InGaS3 (Cc) by PBEsol → conduction-band effective mass 0.21 mₑ
TiSn2S6 (C2/m), sheet, 1 layer by PBE+D3(BJ) → conduction-band effective mass 0.77 mₑ
3R-MoSe2 (R3m), sheet, 3 layers by LDA → conduction-band effective mass 0.65 mₑ
In2Ga3AlN6 (Pm) by PBE → conduction-band effective mass 0.10 mₑ
ordered GeSe1.5S0.5 (P1) by LDA → conduction-band effective mass 1.12 mₑ
Y2Sc2AlInN6 (P2/m) by PBEsol → conduction-band effective mass 0.36 mₑ
ordered Mg0.5Zn0.5Cl2 (Pc) by PBEsol → conduction-band effective mass 0.46 mₑ
In5GaAl2P6Sb2 (Fmm2) by SCAN → conduction-band effective mass 0.08 mₑ
TiPt2S2Se4 (Cm), two-dimensional structure, 1 monolayer by r²SCAN+D3(BJ) → conduction-band effective mass 0.87 mₑ
MgCdPb2O4 (I4mm) by PBE → conduction-band effective mass 0.31 mₑ
InGa2AlO6 (R3) by PBE → conduction-band effective mass 0.27 mₑ
β-GaSe (P63/mmc), sheet, 2 layers by LDA → conduction-band effective mass 0.13 mₑ